Calculated properties

formula & space group & case & functional & remark & result \\
\hline
Mo$_{3}$Ti$_{2}$S$_{10}$ & Cm & 2D form, 2L & rVV10 & - & energy of cleavage 0.5 J m-2 \\
Ga$_{9}$Ag$_{2}$Mg$_{3}$ & C2/m & lead substitutional on silver, 1 out of 4 & DFT (r2SCAN) & - & substitution energy E$_{sub}$ 1.5 eV \\
(100)-oriented SnCoRh$_{2}$ surface & I4/mmm & 6.0 Å thick film & DFT-PBEsol & - & E$_{vac}$ − E$_{F}$ 4.7 eV \\
(100)-oriented Fe$_{2}$Ce$_{2}$O$_{3}$S$_{2}$ surface & I4/mmm & 7.8 Å thick film & DFT-PBEsol & - & DOS spin polarization near E$_{F}$ -71.18 %; largest atomic spin magnetic moment 2.796 μB \\
Pb7SnS8 & P4/mmm & - & DFT (r2SCAN) & - & lattice parameter a 5.961 Å; length of lattice vector c 11.92 Å \\
(010)-oriented RuBa$_{2}$O$_{2}$Se$_{2}$ surface & C2/m & 10.0 Å thick film & DFT-PBEsol & - & net magnetic moment μ 0.3 μB/atom \\
Sn$_{4}$Ge$_{6}$S$_{2}$Te$_{7}$Se & Pm & - & DFT-PBEsol & - & absorption edge at α = 10 μm⁻¹ 0.761 eV; R at 589 nm 75.58 %; refractive index n (λ = 589 nm) 3.560; extinction coefficient at 589 nm 6.126; refractive index n (λ = 193 nm) 1.058; extinction coefficient at 193 nm 1.997 \\
(101)-oriented NiHf$_{4}$Si surface & P4/mcc & 8.0 Å thick film & DFT (r2SCAN) & - & E$_{surf}$ 2.1 J m-2 \\
BeZn2Se2Te & P3m1 & (11-20) surface, 8.0 Å film & r2SCAN+D3(BJ) & - & ionization potential (IP) 5.8 eV \\
InSbS2Se & P21/m & sheet, 1 layer & rVV10 & - & energy of cleavage 0.5 J m-2 \\
Ca2Ni2Ge & - & (100) film, about 9 Å thick (on the ordered crystal's own axes), with Sr for the outermost Ca & DFT-PBEsol & doubtful & near-Fermi-level density of states (DOS, window half-width ≈ 0.2 eV) 0.615 states/eV per atom \\
(110)-oriented CoRuY$_{2}$ surface & Fm$\bar{3}$m & 9.4 Å thick film & DFT-PBEsol & - & net magnetic moment μ 0.2 μB/atom \\